Simulation summary

Hf(NMe2)4 adsorbed on GaAs(110), with one OH on each top Ga and one H on each top As, coverage 0.74 per nm², reacted: HfC8H26N4 (with H2 from the surface, on O); RPBE-D3//r2SCAN+rVV10 (remark: not checked against measurements; the surface is metastable, as it has a lower form; other products may be lower); reactive chemisorption energy, gas-phase reference (negative = exothermic) -3.76 eV
WCl5 + bare rutile SnO2(110) system, coverage 0.78 per nm², reacted: split into WCl4 (on O and Sn) and Cl (on Sn), 1 W-Cl bond opened; r2SCAN+rVV10 (remark: not checked against measurements; electrons probably enter the slab's conduction band, so it's sensitive to the cell and method; depends on the slab's thickness; other products may be lower); reactive chemisorption energy, gas-phase reference (negative = exothermic) -3.27 eV
SiMe3Cl adsorbed on TiN(111), with a full layer of F in the places of the next N, coverage 1.08 per nm², reacted: split into SiC3H9F (with F from the surface, unbound) and Cl (on Ti), 1 Si-Cl bond opened; r2SCAN+rVV10 (remark: not checked against measurements; an idealized termination; other products may be lower); reactive chemisorption energy, gas-phase reference (negative = exothermic) -0.96 eV
MoF6 adsorbate on a clean bixbyite In2O3(111) slab, coverage 0.56 per nm², reacted: split into MoOF5 (with O from the surface, on In) and F (on In), 1 Mo-F bond opened; r2SCAN+rVV10 (remark: not checked against measurements; other products may be lower); reactive chemisorption energy, gas-phase reference (negative = exothermic) -3.91 eV